First-principles data

Task: estimate the r2SCAN result for In₈SnO₈ (Fm3̄m).
Answer: total magnetic moment per atom 0.00 μB/atom

Task: estimate the PBEsol result for Ca₂Sc₃N₄ (R3̄m).
Answer: total magnetic moment per atom 0.00 μB/atom

Q: What does HSE06 give for SrSn₃O₄ (P6̄2c)?
A: The total magnetic moment per atom is 0.00 μB/atom.

Q: What does r2SCAN give for CdIn₂GeN₄ (Cmc2₁)?
A: The total magnetic moment per atom is 0.00 μB/atom.

Task: estimate the r2SCAN result for ScBe₂B (Cmcm).
Answer: total magnetic moment per atom 0.00 μB/atom

Task: estimate the r2SCAN result for CaOs₃PtSb₁₂ (R3̄).
Answer: total magnetic moment per atom 0.00 μB/atom

Q: What does r2SCAN give for La2LuTh4N7 (P1)?
A: The total magnetic moment per atom is 0.00 μB/atom.

Q: What does r2SCAN+rVV10 give for AlTiN₂ (R3̄m)?
A: The total magnetic moment per atom is 0.00 μB/atom.

Q: What does r2SCAN+U give for K₃Li₂Cu₃Ti₄O₁₂ (C2/m)?
A: The total magnetic moment per atom is 0.00 μB/atom.

Q: What does r2SCAN give for KBa3AgHgSb2 (Pmm2)?
A: The total magnetic moment per atom is 0.00 μB/atom.

Task: estimate the r2SCAN result for ordered CaIn₁.₂Al₁.₈ (R3̄m).
Answer: total magnetic moment per atom 0.00 μB/atom

Task: estimate the r2SCAN+rVV10 result for Sc₃In₃Te₄I₄ (R3m).
Answer: total magnetic moment per atom 0.00 μB/atom

Q: What does r2SCAN give for Ti3Si (I-4)?
A: The total magnetic moment per atom is 0.00 μB/atom.

Q: What does r2SCAN give for AgCu₂Cd₂V₃O₁₂ (I4₁/a) (remark: the magnetic order is undecided)?
A: The total magnetic moment per atom is 0.00 μB/atom.

Q: What does r2SCAN+rVV10 give for pyrochlore-type Sc₂Si₂O₇?
A: The total magnetic moment per atom is 0.00 μB/atom.

Q: What does r2SCAN+rVV10 give for Ag3Au2Sb (P4/mmm)?
A: The total magnetic moment per atom is 0.00 μB/atom.

Q: What does r2SCANh give for Rb₃Hf₃Ge₃TaO₁₆ (R3m)?
A: The total magnetic moment per atom is 0.00 μB/atom.

Q: What does r2SCAN+rVV10 give for RbErCdCl₆ (P312) (remark: 4f moments left out)?
A: The total magnetic moment per atom is 0.00 μB/atom.

Q: What does r2SCAN give for Hf5MoAl2 (R-3m)?
A: The total magnetic moment per atom is 0.00 μB/atom.

Task: estimate the r2SCAN result for ScIrAl (Cmcm).
Answer: total magnetic moment per atom 0.00 μB/atom

Task: estimate the r2SCAN+rVV10 result for InPSe₂S₂ (C2/m).
Answer: total magnetic moment per atom 0.00 μB/atom

Q: What does r2SCAN give for YCo₂Si₂ (I4/mmm)?
A: The total magnetic moment per atom is 0.00 μB/atom.

Task: estimate the r2SCAN result for CsRb₈AuO (Cmcm).
Answer: total magnetic moment per atom 0.00 μB/atom

Q: What does optB86b-vdW give for PdTe2 (P-3m1)?
A: The total magnetic moment per atom is 0.00 μB/atom.

Task: estimate the revTPSS result for Sc₄ZrAu₅ (C2/m).
Answer: total magnetic moment per atom 0.00 μB/atom

Q: What does r2SCAN+rVV10 give for Co₂AlRh₃S₈ (R3m) (remark: the magnetic order is undecided)?
A: The total magnetic moment per atom is 0.00 μB/atom.

Q: What does r2SCAN+rVV10 give for α-PbO2-type SnO₂ (Pbcn)?
A: The total magnetic moment per atom is 0.00 μB/atom.

Task: estimate the r2SCANh result for perovskite CaTiO₃ (Pnma).
Answer: total magnetic moment per atom 0.00 μB/atom

Q: What does r2SCAN give for dmitryivanovite (CaAl₂O₄)?
A: The total magnetic moment per atom is 0.00 μB/atom.

Task: estimate the r2SCAN result for CaSiN₂ (Pna2₁).
Answer: total magnetic moment per atom 0.00 μB/atom

Q: What does r2SCAN+rVV10 give for RbNbS₂ (P6̄m2)?
A: The total magnetic moment per atom is 0.00 μB/atom.

Task: estimate the r2SCAN+rVV10 result for r-BS.
Answer: total magnetic moment per atom 0.00 μB/atom